Simulation summary

Within LAK on r2SCAN geometries, an O atom (bonded to 1 Ga and 2 Zn; 3.64 Å from the defect) at interstitial H (charge -1; as a hydroxyl; nearest metals Zn at 2.3 Å, Zn at 2.4 Å, In at 3.0 Å, Ga at 3.0 Å and In at 3.0 Å) in InGaZnO4 (amorphous, quench rate = 270 K/ps) (remark: such values missed their lab check; a learned potential made the glass; metals trap two of the electrons, and in HSE06 such forms are almost never as stable as charge +1) is found to have a ¹⁷O NMR quadrupolar coupling parameter C_Q of 4.77 MHz.

Within LAK on r2SCAN geometries, a Ga atom (bonded to 4 O; to 5 O without the defect; 3.80 Å from the defect) at an O vacancy holding one H (charge +1; as H on metal; the missing O was bonded to 1 In and 2 Ga; nearest metals Ga at 1.8 Å, In at 2.3 Å, Ga at 3.0 Å, Ga at 3.6 Å and Ga at 3.7 Å) in amorphous In-Ga oxide (In:Ga = 1:5) (remark: such values missed their lab check; a learned potential made the glass; includes a lasting rearrangement of the glass) is found to have a ⁷¹Ga quadrupole coupling constant (C_Q) of -15.2 MHz.